Crystal, Space group, System, experiment, Method, Remark, Result
Hf2ScB6, P-31m, -, -, r2SCAN meta-GGA, -, D(E) averaged from about 0.4 eV below to about 0.4 eV above EF 0.163 states/eV per atom
AgRh2Sc3, P4/mmm, "neutral silver vacancy (V_Ag), supercell size: 24 atoms", -, DFT (PBEsol), -, D(E) averaged from about 0.4 eV below to about 0.4 eV above EF 0.690 states/eV per atom
UAsTe, P4/nmm, -, "UAsTe (UGeTe type, I4/mmm): ordered moment 1.6 μB (for U)", LDA+SOC, -, D(E) averaged from about 0.4 eV below to about 0.4 eV above EF 1.932 states/eV per atom; maximum local spin moment 1.543 Bohr magnetons; largest magnitude of the atomic orbital moment μL 2.681 Bohr magnetons
Al8CoLa2, P4/mmm, -, -, vdW-DF-cx, -, D(E) averaged from about 0.4 eV below to about 0.4 eV above EF 0.360 states/eV per atom
Al4ZnAg3Sr2, P-4m2, "substitutional lead impurity at the aluminum site (Pb_Al) (site 1 of 3), 12.5% Pb doping", -, HSE06 hybrid DFT, -, D(E) averaged from about 0.4 eV below to about 0.4 eV above EF 0.394 states/eV per atom
Ir3Rh5Co8, P3m1, "Fe substituting for Co (site 8 of 8), 12.5% Fe", -, vdW-DF-C09, -, D(E) averaged from about 0.4 eV below to about 0.4 eV above EF 1.254 states/eV per atom; near-EF spin polarization -17.05 %; net spin magnetic moment per cell 15.14 Bohr magnetons; maximum local spin moment 2.590 Bohr magnetons
GaRhLa, P63/mmc, "neutral lanthanum vacancy (V_La), supercell size: 24 atoms", -, r2SCAN+D3(BJ)+SOC, "doubtful: the average over energy may be far from the value at the Fermi level itself, and can even change the other way", D(E) averaged from about 0.4 eV below to about 0.4 eV above EF 0.656 states/eV per atom
Ni3Mg2As, P63/mmc, "substitutional silver impurity at the magnesium site (Ag_Mg), substituted fraction x = 1/12", -, rev-vdW-DF2, -, D(E) averaged from about 0.4 eV below to about 0.4 eV above EF 0.527 states/eV per atom
Cu11NiLa, P-1, "neutral nickel-on-copper antisite defect (Ni_Cu) (next to 8 Cu and 2 Ni), supercell size: 26 atoms", -, DFT-LDA, -, D(E) averaged from about 0.4 eV below to about 0.4 eV above EF 0.426 states/eV per atom
W4VCN4, P3m1, -, -, SG4, -, D(E) averaged from about 0.4 eV below to about 0.4 eV above EF 0.410 states/eV per atom
CuNiPtMo9, P4mm, -, -, SCAN+rVV10, -, D(E) averaged from about 0.4 eV below to about 0.4 eV above EF 0.717 states/eV per atom
Cr3Ta13, Amm2, "neutral tantalum vacancy (V_Ta) (site 3 of 7), supercell size: 32 atoms", -, HSE06 hybrid DFT, -, D(E) averaged from about 0.4 eV below to about 0.4 eV above EF 0.861 states/eV per atom
Ti4NbAl5, Cm, -, -, r2SCAN+D3(BJ)-ATM, -, D(E) averaged from about 0.4 eV below to about 0.4 eV above EF 0.704 states/eV per atom
VBa2S4, I4/mmm, "substitutional niobium impurity at the vanadium site (Nb_V), substituted fraction x = 1/5", -, HSE06 hybrid DFT, "doubtful: the average over energy may be far from the value at the Fermi level itself, and can even change the other way", D(E) averaged from about 0.4 eV below to about 0.4 eV above EF 0.049 states/eV per atom; near-EF spin polarization 82.40 %
CuRh2Sr3, R-3c, "neutral copper vacancy (V_Cu), supercell size: 24 atoms", -, r2SCAN+rVV10, -, D(E) averaged from about 0.4 eV below to about 0.4 eV above EF 0.606 states/eV per atom
1T-vanadium diselenide, P-3m1, "substitutional phosphorus impurity at the selenium site (P_Se), substituted fraction x = 1/18", -, r2SCAN+D3(BJ), -, D(E) averaged from about 0.4 eV below to about 0.4 eV above EF 0.509 states/eV per atom; near-EF spin polarization 67.56 %; net spin magnetic moment per cell 8.918 Bohr magnetons; maximum local spin moment 1.285 Bohr magnetons
BiGaZr6, Pm-3, -, -, DFT-LDA, -, D(E) averaged from about 0.4 eV below to about 0.4 eV above EF 1.247 states/eV per atom
Co6BSi2, P-62m, -, -, r2SCAN meta-GGA, -, D(E) averaged from about 0.4 eV below to about 0.4 eV above EF 0.745 states/eV per atom; near-EF spin polarization -64.04 %; maximum local spin moment 1.308 Bohr magnetons
Pt3S2Se2Te2, C2/m, -, -, rVV10, -, D(E) averaged from about 0.4 eV below to about 0.4 eV above EF 0.308 states/eV per atom
Y4Po3Te, Pm-3m, -, -, rev-vdW-DF2, -, D(E) averaged from about 0.4 eV below to about 0.4 eV above EF 0.616 states/eV per atom; G_VRH 15.62 GPa; E_Hill 43.04 GPa; highest zone-center phonon frequency of the computed cell 153.8 cm^-1; Poisson's ratio (Voigt–Reuss–Hill average) 0.378
AlInScAg, Pmmm, -, -, r2SCAN meta-GGA, -, D(E) averaged from about 0.4 eV below to about 0.4 eV above EF 0.492 states/eV per atom
MoSi2-type Ti2Pd, I4/mmm, -, -, optB88-vdW, -, D(E) averaged from about 0.4 eV below to about 0.4 eV above EF 0.811 states/eV per atom
L12 TaRh3, Pm-3m, "W substituting for Rh, 1 in 24", -, HSE06 hybrid DFT, -, D(E) averaged from about 0.4 eV below to about 0.4 eV above EF 0.367 states/eV per atom
Ca2Au4InAl3, P-4m2, "neutral Ca interstitial, 30-atom cell", -, HSE06 hybrid DFT, -, D(E) averaged from about 0.4 eV below to about 0.4 eV above EF 0.346 states/eV per atom